Simulation summary

Formula & Space group & System & Method & Formation energy for EF in the middle of the band gap [eV] \\
\hline
Ba1 Ge1 S4 Si1 & P2₁/m & germanium vacancy, in the growth limit that most favours this defect & r²SCAN+rVV10 with HSE06 band edges & 1.06 \\